At the WC level, tetragonal Mg2SnSiN4 [I-4] shows a harmonic mean of the directional hole effective masses of 1.074 m_e. According to PBE+D3(BJ), rhombohedral AsSbI6 [R3] has a harmonic mean of the directional hole effective masses of 0.931 m_e. According to DFT-PBE, fluorite CdF2 [Fm-3m] has a harmonic mean of the directional hole effective masses of 2.789 m_e. According to DFT (LDA), trigonal SiGe5C6 [P31m] has a harmonic mean of the directional hole effective masses of 0.515 m_e and a SiC–GeC mixing energy (P63mc endmembers as reference) of 0.639 meV atom⁻¹. According to rVV10, a sheet of monoclinic ScBiSb2Te6 [Cm] (layer count 2) (remark: doubtful) has a harmonic mean of the directional hole effective masses of 0.825 m_e. According to LDA (VWN), a sheet of In2TeSe [R3m] (2 layers) has a harmonic mean of the directional hole effective masses of 1.517 m_e. According to PBE+D3(BJ), monoclinic AlGaCl6 [C2] has a harmonic mean of the directional hole effective masses of 1.714 m_e, a modulus of rigidity (Hill average) of 11.21 GPa, a Hill-averaged Young's modulus of 28.45 GPa, a maximum phonon frequency at Γ (simulation cell) of 389.3 1/cm, an AlCl3–GaCl3 mixing energy (C2/m endmembers as reference) of 1.099 meV atom⁻¹ and a νH of 0.269. At the PBE+D3(BJ) level, monoclinic HfZrBr8 [P2] (remark: doubtful) shows a harmonic mean of the directional hole effective masses of 1.298 m_e. According to GLLB-SC, a sheet of monoclinic WMoTe4 [Cm] (layer count 2) has a harmonic mean of the directional hole effective masses of 0.542 m_e. At the DFT-PBE level, MgSn3PbSe3Te2 [Cm] (remark: doubtful: the gap is so narrow that the bands may be inverted) shows a harmonic mean of the directional hole effective masses of 0.127 m_e. According to DFT-PBEsol, monoclinic AgAu3Hg4Te4I4 [Pm] has a harmonic mean of the directional hole effective masses of 0.248 m_e. At the r²SCAN+D3(BJ) level, a sheet of rhombohedral Hf3SSe5 [R3] (layer count 2) shows a harmonic mean of the directional hole effective masses of 0.213 m_e. According to DFT-PBEsol, tetragonal BaCaHfSnO6 [I-4] (remark: doubtful) has a harmonic mean of the directional hole effective masses of 1.531 m_e. At the DFT (LDA) level, a sheet of BiTeI [P3m1] (3 layers) shows a harmonic mean of the directional hole effective masses of 0.949 m_e. According to PBE+D3, monoclinic Sn3SiO8 [P2] (remark: doubtful) has a harmonic mean of the directional hole effective masses of 2.258 m_e. At the r²SCAN+rVV10 level, a sheet of rhombohedral B2O3 [R-3c] (layer count 3) shows a harmonic mean of the directional hole effective masses of 1.230 m_e. At the DFT-PBE level, monoclinic SnSi4C5 [Cm] shows a harmonic mean of the directional hole effective masses of 0.632 m_e. According to DFT-PBE, a sheet of 2H-WSSe (layer count 3) (remark: doubtful: the gap is so narrow that the bands may be inverted) has a harmonic mean of the directional hole effective masses of 0.992 m_e. At the DFT-PBEsol level, rhombohedral Pb5Se4Te [R-3m] (remark: doubtful: the gap is so narrow that the bands may be inverted) shows a harmonic mean of the directional hole effective masses of 0.098 m_e. According to r²SCAN+D3(BJ), monoclinic InGaSe2 [Pm] has a harmonic mean of the directional hole effective masses of 0.222 m_e. According to rev-vdW-DF2, a sheet of rhombohedral Zn2PI [R3m] (layer count 3) has a harmonic mean of the directional hole effective masses of 0.171 m_e. At the DFT (LDA) level, CsRbNaScF6 [F-43m] (remark: doubtful) shows a harmonic mean of the directional hole effective masses of 4.125 m_e and a maximum phonon frequency at Γ (simulation cell) of 520.4 1/cm. At the DFT-PBEsol level, Cs3K9Zn2Se8 [Cm] shows a harmonic mean of the directional hole effective masses of 2.464 m_e. At the DFT (r2SCAN) level, cubic CsSrCl3 [Pm-3m] (remark: doubtful) shows a harmonic mean of the directional hole effective masses of 2.160 m_e. At the DFT-PBE level, monoclinic LiNaAg2O2 [C2/c] shows a harmonic mean of the directional hole effective masses of 0.686 m_e, a modulus of rigidity (Hill average) of 16.99 GPa, a Hill-averaged Young's modulus of 46.10 GPa, a maximum phonon frequency at Γ (simulation cell) of 501.6 1/cm, a νH of 0.356 and a longitudinal sound velocity vl (polycrystalline) of 3.829 km s⁻¹. At the r²SCAN+D3(BJ) level, a sheet of tetragonal LuOBiS2 [P4/nmm] (1-layer) shows a harmonic mean of the directional hole effective masses of 0.087 m_e. According to GFN1-xTB (tight binding), monoclinic SnSi11 [C2] (remark: doubtful: the gap is so narrow that the bands may be inverted) has a harmonic mean of the directional hole effective masses of 0.274 m_e. At the PBE+D3(BJ) level, monoclinic Ge4SnSiN8 [Pm] (remark: doubtful) shows a harmonic mean of the directional hole effective masses of 4.591 m_e. According to PBE+D3(BJ), WMoS2Se2 [Pm] has a harmonic mean of the directional hole effective masses of 0.826 m_e. According to DFT-PBE, ScIn3O6 [R3] (remark: doubtful) has a harmonic mean of the directional hole effective masses of 2.052 m_e. According to revPBE, rhombohedral Al3GaSbAs3 [R3m] has a harmonic mean of the directional hole effective masses of 0.146 m_e and an Al3GaSb4–Al3GaAs4 mixing energy (P-43m endmembers as reference) of 25.59 meV atom⁻¹. According to PBE+D3(BJ), a sheet of α-MgCl2 (layer count 3) has a harmonic mean of the directional hole effective masses of 5.915 m_e.